Simulation summary

α-cristobalite SiO2(101) with 4.9 single silanols per nm², band of the O-H stretch of hydrogen-bonded OH bonded to Si (the higher in wavenumber of 2 such; one mode per cell) at the reacting site after the step O-H* + SiMe2(NMe2)2 → O-SiMe(NMe2)2* + CH4, 1.6 nm² cell
functional: r2SCAN+rVV10
remark: such values missed their lab check in r2SCAN+rVV10; the product may have lower forms; rough for a hydrogen-bonded group
anharmonic wavenumber estimated from a Morse potential: 3377 1/cm

rock-salt MgO, N_i center, ground-state configuration along the migration path
functional: r2SCAN
remark: a rival form or path lies close; not checked against measurements
lowest principal elastic dipole moment at charge -1 and E_F = E_v (positive sign: defect expands the lattice): 10.8 eV
elastic dipole P_mid (intermediate eigenvalue, positive for outward expansion of the crystal), charge -1, E_F = VBM: 22.4 eV
most positive principal value of the elastic dipole tensor for charge state -1, Fermi level pinned at the VBM (positive for an expansive defect): 23.0 eV

Cu (#225), cleavage fracture on a (111) plane decorated with Sn_Cu substitutional defects, Sn areal density 4.52 nm⁻², i.e. 1 per 4 in-plane primitive cells, uncharged cell, interlayer spacing 2.06 Å at the cut
functional: PBEsol on rescaled r2SCAN geometries
remark: not checked against measurements
change in work of separation per Sn solute atom vs. the undoped crystal, without surface relaxation: -1.15 eV
critical stress σ_c for rigid cleavage, estimated at the r²SCAN peak-stress opening: 18.4 GPa
estimated change in peak cohesive stress (σ_max − σ_max,pure)/σ_max,pure at the r2SCAN peak-traction opening: -22.4 %

slab model of the tetragonal HfO2 (101) surface (P42/nmc, free-standing, 6 cation layers), indexed on a 3.6 × 3.6 × 5.2 Å cell, bare, doped with 1 Al for Hf and 1 F for O per 45 Å² cell, dopants in the second cation layer
functional: r2SCAN+rVV10
remark: not checked against measurements; the doped film is only metastable; the k-mesh can miss a band edge
ionisation energy at the face closer to the dopants: 6.56 eV
ionisation energy of the far face: 7.16 eV
E_vac − E_CBM at the surface near the dopants: 2.33 eV
surface electron affinity on the side of the slab furthest from the dopant atoms: 2.93 eV
theoretical VBM–CBM gap (counting any surface states): 4.22 eV

gas-phase reaction GaH2(OSiMe3) → GaH + SiMe3(OH)
functional: transition-state theory on ωB97M-V//PBE0-D3(BJ)
remark: not checked against measurements
log10[k∞(200 °C)/s⁻¹]: -12.8
log10[k∞(300 °C)/s⁻¹]: -8.1
log10[k∞(400 °C)/s⁻¹]: -4.9

SiCl4 on amorphous InGaZnO4 with 6.9 OH/nm², coverage 0.86 per nm², reacted: split into SiCl3 (on O) and Cl (on Ga), 1 Si-Cl bond opened
functional: HSE06-D3//r2SCAN+rVV10
remark: not checked against measurements; one small patch, and a learned potential made the glass; the surface is metastable, as it has a lower form; other products may be lower
energy change on reactive adsorption of the gas-phase molecule (negative if exothermic): -2.51 eV

coherent epitaxial Rh film on Ni(100)
functional: rev-vdW-DF2
remark: the same calculation in r2SCAN+rVV10 missed its lab check on wetting; the program warned about an electronic state
energy per atom to bury the first monolayer beneath the top substrate layer: 0.10 eV

high-angle Σ5 (210)[001] symmetric tilt GB of fcc Au
functional: PBEsol
remark: not checked against measurements
W_sep: 1.88 J/m²

aqueous [Ti(C8H5O4)(OH)3(H2O)2], octahedral, singlet, ligand bound by 1 carboxyl O, protonated at carboxyl O; ligand, in any protonation state: phthalate
functional: B3LYP-D4/C-PCM with 12 explicit outer waters
average Ti–O(carboxyl) bond length: 2.066 Å
average titanium–hydroxide bond distance: 1.850 Å
average Ti–OH₂ bond length: 2.163 Å
number of solute–outer water hydrogen bonds with the solute as donor: 5
number of hydrogen bonds accepted from outer-sphere water molecules: 7

metal-insulator-metal stack of monoclinic (010) HfO2 with (001) TiN electrodes, O atom (bonded to 3 Hf at 2.06 to 2.16 Å; 4.4 Å into the monoclinic HfO2(010) from the electrode's outer plane) in a stack
functional: r2SCAN ΔSCF
remark: atoms' shifts narrowly missed their lab check; one small model of the interface; the stack has a lower, rebuilt form; the oxide's binding energies are probably too high
O 1s BE (vs. E_F, calibrated to one measured line): 531.46 eV

the gas-phase dissociative electron attachment e⁻ + ReO2Me → Re(O)Me + O⁻
functional: B2GP-PLYP-D3(BJ)//ωB97X-D3(BJ)
remark: not checked against measurements
E_th (thermochemical, 0 K): 5.68 eV

gas-phase reaction SnCl3(SMe) → SnCl3 + SMe
functional: ωB97M-V//PBE0-D3(BJ)
remark: not checked against measurements
bond-breaking enthalpy at 298 K: 265.5 kJ/mol
reaction free energy at 298 K and 1 bar: 217 kJ/mol
reaction free energy at 500 K and 1 bar: 182 kJ/mol
reaction free energy at 700 K and 1 bar: 148 kJ/mol

F-terminated Si0.5Ge0.5(100)-(2×1) surface with one F per dimer atom, etch step (*Si)GeF3 + F2(g) → *SiF + GeF4(g) (F2 breaking the last Ge-Si back bond; once the site has reacted with 2 F2), initial Ge site coordination: 3 F at 1.70/1.74/1.75 Å + 1 Si at 2.38 Å, A_cell = 1.22 nm²
functional: HSE06-D3(BJ)//r2SCAN+rVV10
remark: not checked against measurements; one random arrangement of the alloy
reactant adsorption energy before reaction (negative means binding): -0.05 eV
ΔE_rxn (separated reactants → separated products): -6.23 eV

amorphous HfO2 with 6.7 OH per nm², O atom (bonded to C, and to 2 Hf of the surface) of intact adsorbed MeCHO, coverage 0.84 per nm²
functional: PBEsol ΔSCF on r2SCAN+rVV10 geometries
remark: not checked against measurements; one small patch, and a learned potential made the glass; a bond of the surface opens
core-level O 1s binding-energy shift (relative to O bonded to C in gaseous MeCHO): -2.54 eV

the gas-phase dissociative ionization e⁻ + GaMe2(SiMe3) → GaMe(SiMe3) + CH3⁺ + 2 e⁻
functional: B2GP-PLYP-D3(BJ)//ωB97X-D3(BJ)
remark: not checked against measurements
E_th (thermochemical, 0 K): 12.83 eV

one P atom on ML h-BN (freestanding, no defects), at the transition state for permeation
functional: RPBE-D3(0) on r2SCAN+rVV10 geometries
remark: bonds of the sheet break open; the guest pulls one of the sheet's atoms from its place
net spin magnetic moment μ_s: 1 μ_B

RhAl (#221), substrate-free layer, 2.32 nm thick, parallel to the (110) plane, 11-layer slab
functional: RPBE on rescaled r2SCAN geometries
electronic density of states at the Fermi energy, N(E_F): 0.278 states/(eV atom)

splitting of IrO(CH2CHCHCH2)* into co-products IrO* and CH2CHCHCH2* on the (111) face of iridium
functional: RPBE//rev-vdW-DF2
intrinsic activation energy of the surface step, from the adsorbed reactant: 0.57 eV

amorphous In-Ga-Zn oxide (In:Ga:Zn = 2:2:1), In atom (bonded to 6 O; 3.50 Å from the defect) at interstitial H (charge -1; as H on metal; nearest metals Ga at 1.8 Å, In at 1.9 Å, Ga at 2.8 Å, In at 3.1 Å and In at 3.3 Å)
functional: HSE06 on r2SCAN geometries
remark: such values missed their lab check, which had only other elements; a learned potential made the glass; usually not the lowest form at this charge
quadrupole coupling constant C_Q of ¹¹⁵In: -194 MHz

4H-SiC (#186), Pt_C center, 4H phase, k-type C position, uncharged, defect conc. 1E20/cm3
functional: r2SCAN + T-matrix and Boltzmann transport
remark: this method missed its lab check
⟨τ_ph-def⁻¹⟩ at 2 THz: 8.4 ns⁻¹
⟨τ_ph-def⁻¹⟩ at 3 THz: 610 ns⁻¹
⟨τ_ph-def⁻¹⟩ at 4 THz: 230 ns⁻¹
⟨τ_ph-def⁻¹⟩ at 6 THz: 75 ns⁻¹
⟨τ_ph-def⁻¹⟩ at 8 THz: 120 ns⁻¹
⟨τ_ph-def⁻¹⟩ at 12 THz: 140 ns⁻¹

diamond-cubic Ge, N_Ge-Sb_Ge associate, at the measured lattice, charge 0, C3v symmetry, local vibrational mode: the only one, 2-fold degenerate
functional: r2SCAN
harmonic vibrational frequency: 565 1/cm
harmonic frequency calculated in the 64-atom host supercell with one k-point: 583 1/cm
harmonic frequency ω with nitrogen-15 substituted for the defect's nitrogen-14 atom: 547 1/cm

bare (001)-oriented monoclinic WO3 surface, ordered monolayer of the amine C10H6F17N (R-NH2 → RNH2*, R = 1H,1H,2H,2H-perfluorodecyl), coverage 3.69 molecules nm⁻², 2 per surface cell
functional: rev-vdW-DF2
remark: not checked against measurements
reaction energy per molecule relative to the uncoated surface and gas-phase molecules (negative = favorable): -2.20 eV
reaction energy per unit area relative to the uncoated surface and gas-phase molecules (negative = favorable): -8.1 eV/nm²

vapor-phase SiH2 insertion into a bond of AlH(CH3)2 producing Al(SiH3)(CH3)2
functional: r2SCAN-D4//ωB97X-D3(BJ)
ΔH of reaction at 298 K: -253.3 kJ/mol

the gas-phase dissociative ionization e⁻ + PH(iPr) → PH⁺ + iPr + 2 e⁻
functional: PBE0-D3(BJ)//ωB97X-D3(BJ)
remark: not checked against measurements
E_th (thermochemical, 0 K): 12.85 eV

C (#227), under [111] uniaxial tensile stress
functional: r2SCAN
transverse strain perpendicular to the loading direction and to [1-10] at 1% tensile strain: 0.0 %
transverse strain perpendicular to the loading direction and to [1-10] at 2.5% tensile strain: -0.1 %
transverse strain perpendicular to the loading direction and to [1-10] at 5% tensile strain: -0.2 %
transverse strain perpendicular to the loading direction and to [1-10] at 7.5% tensile strain: -0.3 %
transverse strain perpendicular to the loading direction and to [1-10] at 10% tensile strain: -0.4 %
transverse strain perpendicular to the loading direction and to [1-10] at 12.5% tensile strain: -0.5 %

the gas-phase reaction Ir(EtCp)(chd) → Ir(EtCp) + chd, chd: 1,3-cyclohexadiene
functional: r2SCAN+rVV10//PBE0-D3(BJ)
remark: not checked against measurements
molar reaction enthalpy at 298 K: 454.5 kJ/mol

tetragonal BaTiO3, Al_Ti center
functional: r2SCAN
remark: the perfect host is probably unstable at 0 K
number of unpaired electrons (q = +1): 0.0
number of unpaired electrons (q = 0): 1
number of unpaired electrons (q = -1): 0.0

acetylacetone (enol) adsorbed on hydroxylated bixbyite Y2O3(111), with 3.1 bridging OH per nm², adsorbed as the whole molecule, 0.52 per square nanometre
functional: RPBE-D3//r2SCAN+rVV10
remark: not checked against measurements; at best metastable, as a reacted form is lower in r2SCAN+rVV10
E_ads (negative for stable adsorption): -0.88 eV

clean Ru(0001), reaction Hf(NMe2)4 → C8H23HfN4* + H* (by C-H scission; Hf(NMe2)4 = tetrakis(dimethylamido)hafnium) at a full inhibitor layer of butanoic acid (bound by nPrCOOH → C4H7O2* + ½ H2; 6.3 per nm²), less one molecule per cell,, 1.57 nm² periodic slab model
functional: optB88-vdW//r2SCAN+rVV10
remark: not checked against measurements
transition-state energy relative to the separated reactants: 1.61 eV
activation barrier from the adsorbed state: 2.38 eV
E_TS(inhibited) − E_TS(uninhibited), each at its best site: 4.33 eV

amorphous phase of In-Ga-Zn-O with 2:1:1 cation stoichiometry, O atom (bonded to 2 In and 1 Ga; to 2 In, 1 Ga and 1 Zn without the defect; 3.91 Å from the defect) at interstitial H (charge +1; as a hydroxyl; nearest metals Ga at 2.3 Å, In at 2.4 Å, Ga at 2.5 Å, Ga at 2.8 Å and In at 3.0 Å)
functional: HSE06 on r2SCAN geometries
remark: such values missed their lab check; a learned potential made the glass
¹⁷O quadrupolar coupling constant C_Q: 5.44 MHz

tetragonal (P42/nmc) Hf0.5Zr0.5O2 with Gd on 12.5% of the cation sites and Nb on 12.5% of the cation sites, stress-free, one quasi-random Hf12Zr12Gd4Nb4O64 cell
functional: r2SCAN+rVV10
remark: not checked against measurements
pseudocubic short-axis length: 5.109 Å
second-longest pseudocubic lattice parameter: 5.121 Å
maximum pseudocubic lattice parameter: 5.200 Å

CoAl (#221), substrate-free layer, 1.2 nm thick, parallel to the (110) plane, 6 atomic planes, ordered array of 8.9 H adatoms per nm² on the upper surface
functional: PBEsol
remark: not checked against measurements
adsorption energy per H atom relative to ½ H2 (negative = bound, no ZPE): -0.90 eV